First-principles data

Zr/AlN (14 ML)/GaN at −2.4% strain with In in channel plane 2 / PBE (remark: planes in order from the GaN) / avg. barrier height: 1.70 eV / smallest buckling amplitude among the nitride planes: 0.60 Å / 2DEG depth z_2DEG: 3.73 Å / subband spacing: 1.10 eV
NbN/(AlN)_7/GaN (ε = +0%, In in channel layer no. 4) / PBE (remark: planes in order from the GaN) / avg. barrier height: 1.61 eV / smallest buckling amplitude among the nitride planes: 0.58 Å / 2DEG depth z_2DEG: 7.91 Å